Computed values

lone Ti atom on a substrate-free pristine 1T-TiS2 single layer, where the adatom comes to rest by r2SCAN+rVV10 (remark: the spin state depends on the k-mesh) => Hirshfeld magnetic moment of Ti 1.10 μ_B, net magnetic moment (spin) 2.93 μ_B
isolated Ti atom on suspended defect-free graphene, strained 6% biaxially in tension, where the adatom comes to rest by r2SCAN+rVV10 (remark: the spin state depends on the k-mesh) => Hirshfeld magnetic moment of Ti 1.92 μ_B, net magnetic moment (spin) 2 μ_B